DFT results

| Formula | Space group | Functional | Remark | Logarithmic derivative of the magnetic moment with respect to volume | B [GPa] | measured |
|---|---|---|---|---|---|---|
| Tb4FeGa6Ge6 | Im-3m | DFT-r2SCAN | 4f moments left out | 1.75 | 82.6 | - |
| Y<sub>4</sub>Fe<sub>7</sub>Ge<sub>6</sub> | Im-3m, #229 | DFT-r2SCAN | - | 0.87 | 93.6 | - |
| Y<sub>6</sub>RhS<sub>4</sub> | Cmcm, #63 | DFT-r2SCAN | - | 1.09 | 85.2 | - |
| Ta3Fe7NiPt | P3m1 | DFT-r2SCAN | - | 1.57 | 183 | - |
| CaBiMn<sub>2</sub>O<sub>6</sub> | Pmn2<sub>1</sub>, #31 | r2SCAN+U | - | 0.51 | 176 | - |
| CrRuAs | Pnma | DFT-r2SCAN | - | 0.90 | 154 | - |
| GdZrSb | I4/mmm | r2SCAN+rVV10 | - | 0.14 | 84.7 | - |
| Ca<sub>6</sub>Al<sub>2</sub>O | C2/m, #12 | DFT-r2SCAN | - | 0.38 | 35.7 | - |
| Mn<sub>2</sub>Ni<sub>3</sub>Pd<sub>3</sub> | Pmmm, #47 | DFT-r2SCAN | - | 0.43 | 169 | - |
| V4GeAsN2 | P-6m2 | DFT-r2SCAN | - | 3.97 | 159 | - |
| Cr<sub>2</sub>VO<sub>6</sub> | P4<sub>2</sub>/mnm, #136 | r2SCAN+U | - | 0.82 | 234 | - |
| hcp Pd | P63/mmc | DFT-r2SCAN | - | 0.17 | 181 | Pd (Fm-3m): bulk modulus 180.8 GPa (300 K) |
| TaVIrPt | Pmmm, #47 | DFT-r2SCAN | - | 3.54 | 257 | - |
| SrMg2RhGa | P4/mmm | DFT-r2SCAN | - | -0.74 | 55.8 | - |
| ScNi4Ir | F-43m | DFT-r2SCAN | - | 1.33 | 204 | - |
| Sc<sub>5</sub>Zr<sub>2</sub> | C2/c, #15 | DFT-r2SCAN | - | 2.20 | 65.5 | - |